Simulation summary

| crystal | symmetry | system | functional | remark | result |
|---|---|---|---|---|---|
| CaF2-type NiSi<sub>2</sub> | - | Mn substitutional on Ni (Mn<sub>Ni</sub>), 1 in every 8 substituted | PBE | - | electronic density of states near the Fermi level (within about 0.4 eV) 0.238 states/eV per atom |
| BaPd<sub>2</sub>SbBi | No. 25 | - | PBE | - | electronic density of states near the Fermi level (within about 0.4 eV) 0.529 states/eV per atom |
| Ti<sub>4</sub>W<sub>2</sub>NbMoSi<sub>8</sub> | No. 38 | - | PBE | - | electronic density of states near the Fermi level (within about 0.4 eV) 0.479 states/eV per atom; ΔH<sub>mix</sub> relative to Ti<sub>2</sub>WMoSi<sub>4</sub> (Pmm2) and Ti<sub>2</sub>WNbSi<sub>4</sub> (Pmm2) -0.785 meV atom⁻¹ |
| TaNbCN | No. 156 | - | PBEsol | - | electronic density of states near the Fermi level (within about 0.4 eV) 0.505 states/eV per atom |
| TaNb<sub>3</sub>PN<sub>3</sub> | No. 6 | - | PBEsol | doubtful: the average over energy may be far from the value at the Fermi level itself, and can even change the other way | electronic density of states near the Fermi level (within about 0.4 eV) 0.155 states/eV per atom |
| Ta<sub>2</sub>Nb<sub>2</sub>AsP<sub>3</sub> | No. 8 | Mo substitutional on Ta (Mo<sub>Ta</sub>) (site 2 of 4), x_Mo = 12.5% | r2SCAN | - | electronic density of states near the Fermi level (within about 0.4 eV) 0.219 states/eV per atom |
| Hf<sub>4</sub>TiN<sub>5</sub> | No. 166 | - | PBE | - | electronic density of states near the Fermi level (within about 0.4 eV) 0.344 states/eV per atom |
| rutile RuO<sub>2</sub> | - | neutral interstitial O (O<sub>i</sub>), 24-atom simulation cell | r²SCAN+rVV10 | - | electronic density of states near the Fermi level (within about 0.4 eV) 0.579 states/eV per atom |
| CSi5 | P-6m2 | As substituting for Si (site 5 of 5), 1 in 30 | r2SCAN | - | electronic density of states near the Fermi level (within about 0.4 eV) 0.152 states/eV per atom |
| cubic ZrN | - | neutral interstitial N (N<sub>i</sub>), 32-atom simulation cell | r2SCAN | - | electronic density of states near the Fermi level (within about 0.4 eV) 0.317 states/eV per atom |
| BaSrSb<sub>6</sub> | No. 123 | - | PBEsol | doubtful | electronic density of states near the Fermi level (within about 0.4 eV) 0.589 states/eV per atom |
| Au<sub>2</sub>Ag<sub>7</sub>In<sub>2</sub>Sn | No. 38 | - | PBEsol | - | electronic density of states near the Fermi level (within about 0.4 eV) 0.269 states/eV per atom; ΔH<sub>mix</sub> relative to Au<sub>2</sub>Ag<sub>7</sub>Sn<sub>3</sub> (Amm2) and Au<sub>2</sub>Ag<sub>7</sub>In<sub>3</sub> (Amm2) 3.398 meV atom⁻¹ |
| Zr<sub>3</sub>CP | No. 161 | - | PBEsol | - | electronic density of states near the Fermi level (within about 0.4 eV) 0.612 states/eV per atom |
| simple cubic Ge | No. 221 | - | GFN1-xTB (tight binding) | - | electronic density of states near the Fermi level (within about 0.4 eV) 0.485 states/eV per atom |
| CuSb<sub>2</sub>AlTe<sub>5</sub> | No. 156 | - | PBE+D3(BJ) | doubtful: the average over energy may be far from the value at the Fermi level itself, and can even change the other way | electronic density of states near the Fermi level (within about 0.4 eV) 0.266 states/eV per atom |
| CSi3 | P-4m2 | - | r2SCAN | - | electronic density of states near the Fermi level (within about 0.4 eV) 0.090 states/eV per atom |